r2SCAN with HSE06 band edges run on monoclinic BaZn2(AsO4)2 (P2_1/c), hydrogen interstitial, growth conditions most conducive to defect formation finished: defect formation energy at mid-gap = 0.39 eV
r2SCAN with HSE06 band edges run on monoclinic RbZn(HSeO3)2Cl (P2/c), vacancy on the rubidium sublattice, growth conditions most conducive to defect formation (remark: further charges may be stable) finished: defect formation energy at mid-gap = 0.45 eV
r2SCAN+rVV10 with HSE06 band edges run on BaSc2Te4 (Pnma), Ba on Sc's site, site 4c at 0.06 0.25 0.39, in the growth that favours it most finished: defect formation energy at mid-gap = 1.23 eV
r2SCAN+rVV10 with HSE06 band edges run on WMoSe2S2 (P-6m2), F on S's site, in the growth that favours it most finished: defect formation energy at mid-gap = 1.89 eV
r2SCAN+rVV10 with HSE06 band edges run on rock-salt lead monosulfide, tungsten interstitial, growth conditions most conducive to defect formation (remark: further charges may be stable) finished: defect formation energy at mid-gap = 3.54 eV
r2SCAN with HSE06 band edges run on hexagonal Sr3SbBO3 (P6_3/mmc), vacancy on the oxygen sublattice, growth conditions most conducive to defect formation finished: defect formation energy at mid-gap = 1.43 eV
r2SCAN with HSE06 band edges run on O3-NaRhO2, hydrogen interstitial, growth conditions most conducive to defect formation finished: defect formation energy at mid-gap = 2.14 eV
r2SCAN with HSE06 band edges run on orthorhombic scandium orthotantalate (Pnc2), magnesium substitutional on scandium, growth conditions most conducive to defect formation (remark: further charges may be stable) finished: defect formation energy at mid-gap = 0.12 eV